Simulation summary

Formula  Space group  Case  Theory  Remark  Result  measured
K2TaRuO6  Fm-3m  -  HSE  not the ground state  magnetic moment 0.3 μ_B/atom  -
Sr3SiH2  Cmcm  -  GGA-PBEsol  -  elastic-constant Debye temperature T_D 277.2 K  -
C2H10N2OSe3W  P21/c  in the C2H10N2OS3W lattice  GW (G₀W₀@r2SCAN)  -  computed band gap 3.6 eV  -
cinnabar-type cadmium telluride  -  +1.2% [11-20]/[0001] shear strain  HSE  doubtful  E_onset (α = 10 μm⁻¹) 2.733 eV; reflectivity at 589 nm 32.75 %; n at 589 nm 3.654; imaginary refractive index (589 nm) 0.273; n at 193 nm 1.409; imaginary refractive index (193 nm) 2.395  unstrained CdTe (F-43m): refractive index = 2.69 (at 5000 nm)
Sn3Si2C3  Fmm2  -  GGA-PBEsol  -  N(E) within ~0.2 eV of E_F 0.510 states/eV per atom  -
CaCoNiSn2  I-4m2  -  optPBE-vdW  -  cell volume per atom 21 Å3/atom  -
CdSn2Se3  I4/mmm  -  PET-OMat-S (machine-learned potential)  -  cell volume per atom 27 Å3/atom  -
MoPt3Si5  P3m1  -  HSE  -  N(E) within ~0.2 eV of E_F 0.358 states/eV per atom  -
Co4PtCu4  I4/mmm  -  MACE-MPA-0 (machine-learned potential)  -  Hill-averaged shear modulus G_H 70.43 GPa; E_VRH 184.7 GPa; C11 264.9 GPa; C12 88.97 GPa; C13 136.2 GPa; C33 215.7 GPa  -
chromium gallium carbide MAX phase  -  -  PBEsol+DMFT  -  largest screened d-shell local moment in the paramagnetic phase 0.371 Bohr magnetons; largest equal-time local magnetic moment of any d shell 1.947 Bohr magnetons; m*/m_band 1.350  -
Ca2LuPt7P3  I-4m2  -  BLYP  -  computed band gap 0.0 eV  -
Rb2SnSe2O8  R-3m  -  SevenNet-l3i5 (machine-learned potential)  -  cell volume per atom 17 Å3/atom  -
C14H14Cl2ZnN2O  P-1  in the C14H14Cl2HgN2O lattice  DD-PBE0  -  computed band gap 4.1 eV  -
La2Pt3Ag3  Amm2  (001) biaxial strain, ε_∥ = +3.6%, ε_⊥ = 0  r²SCAN  -  mean NN distance 2.903 angstrom; minimum distance from Ag to its nearest neighbors 2.854 angstrom; longest center-to-vertex distance in the Ag coordination polyhedron 3.624 angstrom  -
Mg3HgZn2S6  Cm  -  PET-OMAD-S (machine-learned potential)  -  formation energy per atom -1.0 eV atom⁻¹  -
Zr2Ni3Cu3  R32  -  MACE-MPA-0 (machine-learned potential)  -  formation energy per atom -0.3 eV atom⁻¹  -